## 4H-silicon carbide (P6_3mc, hexagonal), B-S pair (B_C–S_C), 4H polytype, charge 0, spin 1/2, on the hexagonal site of C and the quasi-cubic site of C, about C1 symmetry, nucleus: C with 4 Si at 1.84 to 1.90 Å, 1.84 Å from the atom with the most spin
HSE06 results
remark: probably depends on the cell's size; rough, as it's sensitive to the k-mesh
¹³C Fermi contact term a: 29.5 MHz
axial component b of the carbon-13 hyperfine tensor (A∥ = a + 2b): 1.44 MHz

## C (Fd-3m), W on C's site, charge 0, spin 1, about Td symmetry, nucleus: C with 4 C at 1.52 to 1.55 Å, 3.94 Å from the atom with the most spin, mean of 12 alike
DD-PBE0 on HSE06 geometries results
¹³C Fermi contact term a: 1.57 MHz
axial component b of the carbon-13 hyperfine tensor (A∥ = a + 2b): 0.45 MHz
site spin magnetisation (Voronoi-cell integration): 0.004 electrons